{"formula": "Ir(acac)3* → Ir(acac)2* + acac* on B-precovered Ir(111) (23.0 B/nm²)", "case": "1.61 nm² cell, acac: acetylacetonate", "xc": "harmonic transition-state theory on rev-vdW-DF2", "remark": "this method missed its lab check on clean surfaces' barriers; the layer has a lower arrangement that the search missed; the search may have missed a lower arrangement of the layer; the path may rise further; only an estimate, as no saddle converged; may be too fast, as any rise to the separated fragments isn't counted", "log10 k_f(200 °C) in s⁻¹": -4.8, "log10 k_f(300 °C) in s⁻¹": -1.8, "log10 k_f(400 °C) in s⁻¹": 0.3, "log10 of the reactive sticking coefficient at 300 °C": -4.9}
{"formula": "reaction MoO(Cp)* → MoO* + (Cp)* on Mo(321)", "xc": "harmonic transition-state theory on rev-vdW-DF2", "remark": "this method missed its lab check on barriers; an adsorbate's ring lies on the surface, and has nearly left its metal", "log10 k_f(200 °C) in s⁻¹": 8.1, "log10 k_f(300 °C) in s⁻¹": 8.9, "log10 k_f(400 °C) in s⁻¹": 9.5}
{"formula": "reaction Rh(EtCp)(chd)* → Rh(cyclo[CH2CHCHCHCHCH])(EtCp)* + H* on Rh(111) precovered with 7.6 CO per nm²", "case": "1.57 nm² cell, chd: 1,3-cyclohexadiene", "xc": "harmonic transition-state theory on RPBE//rev-vdW-DF2", "remark": "may be too fast, as any rise to the separated fragments isn't counted; the reactant is unbound in this method, so this means little", "log10 k_f(200 °C) in s⁻¹": 13.0, "log10 k_f(300 °C) in s⁻¹": 13.1, "log10 k_f(400 °C) in s⁻¹": 13.1}
{"formula": "reaction Ru(PhEt)(chd)* → Ru(chd)* + PhEt* on Ru(10-15) precovered with 1.2 PhEt per nm²", "case": "1.69 nm² cell, PhEt: ethylbenzene, chd: 1,3-cyclohexadiene", "xc": "harmonic transition-state theory on r2SCAN+rVV10//rev-vdW-DF2", "remark": "the same calculation in rev-vdW-DF2 missed its lab check on clean surfaces' barriers; an adsorbate's ring lies on the surface, and has nearly left its metal; the saddle has no imaginary mode on a rigid slab; may be too fast, as any rise to the separated fragments isn't counted", "log10 k_f(200 °C) in s⁻¹": 6.7, "log10 k_f(300 °C) in s⁻¹": 7.9, "log10 k_f(400 °C) in s⁻¹": 8.7}